Calculated properties

Calculations on HfO2: the (−111) surface of monoclinic HfO2 with 1 N, 1 O and 2 H added, structure c3f03e with PBEsol yield an energy change from the start of -4.10 eV.
Calculations on WS2: monolayer WS2 with 1 S and 3 H added, structure f2bf1d with PBEsol yield an energy change from the start of -1.77 eV.
With r2SCAN, we obtain for Si: silicon with 1 Al, 1 Si and 1 H added, in charge state +2, structure 264d0d an energy change from the start of -0.90 eV.
With PBEsol, we obtain for InSe: monolayer InSe with 1 F and 2 O added, structure 7482e9 an energy change from the start of -3.92 eV.
Calculations on Ru: the Ru(0001) surface with 4 N added, structure 8d91a5 with PBEsol yield an energy change from the start of -2.42 eV.
Calculations on MoS2: monolayer MoS2 with 1 Mo and 3 Si added, structure 819b45 with r2SCAN yield an energy change from the start of -3.62 eV.
Calculations on MoTe2: monolayer MoTe2 with 1 N, 1 O and 1 H added, and 1 Mo removed, structure b692fe with PBEsol yield an energy change from the start of -2.65 eV.
Calculations on SiC: 4H-SiC with 2 C added and 1 Si removed, structure cc91e6 with PBEsol yield an energy change from the start of -3.55 eV.
With PBEsol, we obtain for TiN: the TiN(001) surface with 2 Cl and 1 H added, and 1 Ti removed, structure 6aa51a an energy change from the start of -1.40 eV.
Calculations on SiO2: α-quartz with 2 B and 3 O added, in charge state −2, structure 780d2a with PBEsol yield an energy change from the start of -1.10 eV.
Calculations on MgO: MgO with 4 H added and 1 Mg removed, in charge state +2, structure 92ddd9 with PBEsol yield an energy change from the start of -0.83 eV.